Compound; Symmetry; Case; Method; Remark; Result; lab value
palladium (Pd); -; -; PBE+SOC; -; "density of states within about 0.2 eV of the Fermi level 2.044 states/eV per atom; mean Fermi velocity 2.918 10⁵ m/s; Drude plasma energy (mean over directions) 7.174 eV; resistivity times mean free path, ρλ (mean over directions) 4.276 10⁻¹⁶ Ω m²"; plasma energy = 6.5 eV (crystalline, Drude fit)
ScGe2SbS5; -; nanosheet, in-plane εxx = εyy = +2%; TPSS; doubtful; electron affinity 5.7 eV; -
Zr2CN; No. 12; -; vdW-DF-cx; doubtful: it includes the strain energy of another functional's geometry; formation energy -1.5 eV/atom; -
Bi3SbTe6; R3m; -; HSE03; -; calculated band gap 0.6 eV; -
Sc3Al2InN6; No. 25; -; MACE-MPA-0 (machine-learned potential); -; formation energy -1.3 eV/atom; -
GaAlSb2; P3m1; -; DFT (PBEsol); -; volume 29 Å³/atom; -
chalcopyrite magnesium silicon nitride; -; -3.6% biaxial (001) strain at constant perpendicular cell length; DFT (r2SCAN); -; "mean distance to the nearest neighbour 1.793 Å; shortest distance from Si to its first shell of neighbours 1.719 Å; longest distance from Si to its first shell of neighbours 1.719 Å"; -
MoRe6Co; P-6m2; +2% biaxial strain in the (11-20) plane; MACE-MPA-0 (machine-learned potential); -; "energy relative to the unstrained cell 17.16 meV/atom; mean in-plane stress, positive in tension 9.103 GPa"; -